First-principles data

Ca2AsH [P4/mmm], neutral H vacancy, 32-atom cell, from the pure elements by DFT (PBE) (remark: doubtful: it includes the strain energy of another functional's geometry) → formation energy 1.29 eV